amorphous HfO2 with 6.7 OH per nm², Cl atom (bonded to Mo; one of 2 alike) of intact adsorbed MoOCl4, coverage 0.84 per nm² by HSE06 ΔSCF on r2SCAN+rVV10 geometries (remark: not checked against measurements; one small patch, and a learned potential made the glass; at best metastable, as a reacted form is lower; a bond of the surface opens; less sure, as electrons probably drifted into a level that the hole pulls down) -> Cl 2p3/2 XPS chemical shift referenced to the Cl atom bonded to Mo in the free MoOCl$_4$ molecule -2.44 eV
F-terminated Si(100)-(2×1) (one F per dimer atom), Cl atom (in Cl3Hf; bonded to Hf; one of 3 alike) of reacted HfCl4 (split into Cl3FHf (with F from the slab, on F) and Cl (on Si)), coverage 0.85 per nm² by r2SCAN ΔSCF on r2SCAN+rVV10 geometries (remark: not checked against measurements; other products may be lower) -> Cl 2p3/2 XPS chemical shift referenced to the Cl atom bonded to Hf in the free HfCl$_4$ molecule -1.30 eV, initial-state component of the Cl 2p3/2 binding energy shift with respect to Cl bound to Hf in gaseous HfCl$_4$ -0.21 eV, final-state effect on the Cl 2p3/2 core-electron binding energy shift from Cl bonded to Hf in gaseous HfCl$_4$ -1.09 eV